Au5Cu4Ge (space group P4/mmm), (101) surface, 12.2 Å film by SOGGA (remark: doubtful: it includes the strain energy of another functional's geometry) -> surface energy σ 1.37 J m-2